Computed values

- amorphous InGaZnO4 with one O atom replaced by N, O site with d(O–Zn) = 1.91 Å and d(O–In) = 2.09, 2.18, 2.27 Å in the defect-free cell: HSE06 (relaxed in HSE06) (remark: a learned potential made the glass; not checked against measurements, and a related check on crystals missed; the RPA puts such levels lower in energy; one site in one model) transition level below conduction band (+1/-1) 1.51 eV